amorphous oxide of In and Zn in the atomic ratio 1:2, Zn atom (bonded to 4 O; 2.63 Å from the defect) at interstitial H (charge -1; as a hydroxyl; nearest metals Zn at 2.2 Å, Zn at 2.2 Å, Zn at 2.6 Å, In at 2.7 Å and In at 2.9 Å)
functional: r2SCAN
remark: such values missed their lab check; a learned potential made the glass; it may ionize in a larger cell; metals trap two of the electrons, and in HSE06 such forms are almost never as stable as charge +1
quadrupole coupling C_Q of ⁶⁷Zn: -20.0 MHz
field-gradient asymmetry η: 0.89

amorphous oxide of Ga and Zn in the atomic ratio 1:2, Zn atom (bonded to 4 O; 3.77 Å from the defect) at interstitial H (charge +1; as a hydroxyl; nearest metals Ga at 2.5 Å, Zn at 2.5 Å, Zn at 2.8 Å, Ga at 3.0 Å and Zn at 3.3 Å)
functional: HSE06 on r2SCAN geometries
remark: such values missed their lab check; a learned potential made the glass; includes a lasting rearrangement of the glass
quadrupole coupling C_Q of ⁶⁷Zn: 28.9 MHz

amorphous Ga-Zn oxide (Ga:Zn = 1:5), Zn atom (bonded to 4 O; 3.93 Å from the defect) at interstitial H (charge -1; as a hydroxyl; nearest metals Zn at 2.5 Å, Zn at 2.5 Å, Zn at 2.6 Å, Zn at 2.6 Å and Zn at 2.9 Å)
functional: HSE06 on r2SCAN geometries
remark: such values missed their lab check; a learned potential made the glass; it may ionize in a larger cell; metals trap two of the electrons, and in HSE06 such forms are almost never as stable as charge +1; includes a lasting rearrangement of the glass
quadrupole coupling C_Q of ⁶⁷Zn: -15.4 MHz

amorphous oxide of In and Zn in the atomic ratio 1:5, Zn atom (bonded to 4 O; 2.66 Å from the defect) at an O vacancy holding one H (charge -1; as H on metal; the missing O was bonded to 2 In and 2 Zn; nearest metals Zn at 1.8 Å, In at 2.3 Å, In at 2.4 Å, Zn at 2.7 Å and Zn at 3.6 Å)
functional: HSE06 on r2SCAN geometries
remark: such values missed their lab check; a learned potential made the glass; it may ionize in a larger cell; metals trap two of the electrons, and in HSE06 such forms are almost never as stable as charge +1; the sign means little, as η is near 1
quadrupole coupling C_Q of ⁶⁷Zn: 28.3 MHz

amorphous In-Ga-Zn oxide (In:Ga:Zn = 1:4:1), Zn atom (bonded to 5 O at 1.91 to 2.22 Å), defect-free, quenched sample 5
functional: HSE06 on r2SCAN geometries
remark: such values missed their lab check; a learned potential made the glass
quadrupole coupling C_Q of ⁶⁷Zn: -15.4 MHz

amorphous oxide of Ga and Zn in the atomic ratio 1:1, Zn atom (bonded to 4 O at 1.87 to 1.99 Å), pristine structure from quench run 6
functional: HSE06 on r2SCAN geometries
remark: such values missed their lab check; a learned potential made the glass
quadrupole coupling C_Q of ⁶⁷Zn: -17.0 MHz

amorphous oxide of In and Zn in the atomic ratio 2:1, Zn atom (bonded to 4 O at 1.92 to 1.99 Å), pristine structure from quench run 4
functional: r2SCAN
remark: such values missed their lab check; a learned potential made the glass
quadrupole coupling C_Q of ⁶⁷Zn: -8.3 MHz
field-gradient asymmetry η: 0.73

a-InGaZnO (In:Ga:Zn = 1:2:1), Zn atom (bonded to 4 O at 1.92 to 2.03 Å), pristine structure from quench run 8
functional: HSE06 on r2SCAN geometries
remark: such values missed their lab check; a learned potential made the glass; the sign means little, as η is near 1
quadrupole coupling C_Q of ⁶⁷Zn: -17.7 MHz

amorphous In-Ga-Zn oxide (In:Ga:Zn = 1:1:4), Zn atom (bonded to 4 O at 1.99 to 2.01 Å), defect-free, quenched sample 5
functional: HSE06 on r2SCAN geometries
remark: such values missed their lab check; a learned potential made the glass
quadrupole coupling C_Q of ⁶⁷Zn: -15.9 MHz

a-InGaZnO (In:Ga:Zn = 2:1:3), Zn atom (bonded to 4 O; 3.00 Å from the defect) (the higher in coupling of 2 such) at interstitial H (charge -1; as a hydroxyl; nearest metals In at 2.5 Å, In at 2.5 Å, Zn at 2.9 Å, In at 2.9 Å and Zn at 3.0 Å)
functional: LAK on r2SCAN geometries
remark: such values missed their lab check; a learned potential made the glass; metals trap two of the electrons, and in HSE06 such forms are almost never as stable as charge +1; includes a lasting rearrangement of the glass
quadrupole coupling C_Q of ⁶⁷Zn: 27.9 MHz

amorphous In-Ga-Zn oxide (In:Ga:Zn = 3:1:1), Zn atom (bonded to 4 O; 2.71 Å from the defect) at interstitial H (charge -1; as a hydroxyl; nearest metals Zn at 2.5 Å, Ga at 2.7 Å, In at 2.7 Å, Zn at 2.7 Å and In at 2.9 Å)
functional: LAK on r2SCAN geometries
remark: such values missed their lab check; a learned potential made the glass; it may ionize in a larger cell; metals trap two of the electrons, and in HSE06 such forms are almost never as stable as charge +1
quadrupole coupling C_Q of ⁶⁷Zn: 20.0 MHz

a-InGaZnO (In:Ga:Zn = 1:1:2), Zn atom (bonded to 4 O at 1.90 to 2.06 Å), pristine structure from quench run 7
functional: HSE06 on r2SCAN geometries
remark: such values missed their lab check; a learned potential made the glass
quadrupole coupling C_Q of ⁶⁷Zn: 22.3 MHz

amorphous In-Ga-Zn oxide (In:Ga:Zn = 5:1:6), Zn atom (bonded to 3 O at 1.88 to 1.89 Å), defect-free, quenched sample 5
functional: HSE06 on r2SCAN geometries
remark: such values missed their lab check; a learned potential made the glass
quadrupole coupling C_Q of ⁶⁷Zn: 58.4 MHz

a-InGaZnO (In:Ga:Zn = 3:2:1), Zn atom (bonded to 4 O; 3.64 Å from the defect) at interstitial H (charge +1; as a hydroxyl; nearest metals In at 2.6 Å, In at 2.7 Å, In at 2.7 Å, Ga at 2.8 Å and In at 3.0 Å)
functional: r2SCAN
remark: such values missed their lab check; a learned potential made the glass
quadrupole coupling C_Q of ⁶⁷Zn: 22.8 MHz
field-gradient asymmetry η: 0.62

amorphous oxide of In and Zn in the atomic ratio 5:1, Zn atom (bonded to 5 O; 3.77 Å from the defect) at an O vacancy (charge 0; the missing O was bonded to 3 In; nearest metals In at 1.8 Å, In at 1.9 Å, In at 2.2 Å, Zn at 3.4 Å and Zn at 3.5 Å)
functional: LAK on r2SCAN geometries
remark: such values missed their lab check; a learned potential made the glass; it may ionize in a larger cell; includes a lasting rearrangement of the glass
quadrupole coupling C_Q of ⁶⁷Zn: -21.1 MHz

amorphous oxide of In and Zn in the atomic ratio 1:3, Zn atom (bonded to 4 O; 3.94 Å from the defect) at interstitial H (charge -1; as H on metal; nearest metals Zn at 1.6 Å, Zn at 1.7 Å, In at 3.0 Å, Zn at 3.0 Å and In at 3.1 Å)
functional: LAK on r2SCAN geometries
remark: such values missed their lab check; a learned potential made the glass; the structure isn't a minimum in HSE06; usually not the lowest form at this charge
quadrupole coupling C_Q of ⁶⁷Zn: 17.8 MHz

amorphous oxide of Ga and Zn in the atomic ratio 2:1, Zn atom (bonded to 4 O; 3.60 Å from the defect) at an O vacancy holding two H (charge 0; as two H on metals; the missing O was bonded to 2 Ga and 2 Zn; nearest metals Ga at 2.2 Å, Ga at 2.4 Å, Zn at 2.5 Å, Zn at 2.6 Å and Ga at 3.6 Å)
functional: r2SCAN
remark: such values missed their lab check; a learned potential made the glass
quadrupole coupling C_Q of ⁶⁷Zn: 25.6 MHz
field-gradient asymmetry η: 0.48

a-InGaZnO (In:Ga:Zn = 2:1:2), Zn atom (bonded to 4 O at 1.91 to 2.02 Å) (the 3rd highest in coupling of 3 such), pristine structure from quench run 6
functional: HSE06 on r2SCAN geometries
remark: such values missed their lab check; a learned potential made the glass
quadrupole coupling C_Q of ⁶⁷Zn: -19.7 MHz

a-InGaZnO (In:Ga:Zn = 1:3:2), Zn atom (bonded to 4 O; 2.97 Å from the defect) at an O vacancy (charge +2; the missing O was bonded to 1 In, 2 Ga and 1 Zn; nearest metals In at 2.0 Å, Ga at 2.3 Å, Zn at 2.4 Å, Ga at 2.4 Å and In at 2.7 Å)
functional: r2SCAN
remark: such values missed their lab check; a learned potential made the glass; includes a lasting rearrangement of the glass; the sign means little, as η is near 1
quadrupole coupling C_Q of ⁶⁷Zn: 15.7 MHz
field-gradient asymmetry η: 0.95